Computed values

[DD-RSH-CAM] orthorhombic ordered Mg0.5Zn0.5O in Pmc21, no. 26, Mo_Zn, chemically ordered alloy (remark: this charge state isn't settled): shortest Mo–O separation, defect charge +4 = 1.77 Å, off-centre displacement of the Mo atom at charge +4 = 0.22 Å, shortest Mo–O separation, defect charge +3 = 1.77 Å, off-centre displacement of the Mo atom at charge +3 = 0.26 Å, shortest Mo–O separation, defect charge +2 = 1.90 Å, off-centre displacement of the Mo atom at charge +2 = 0.29 Å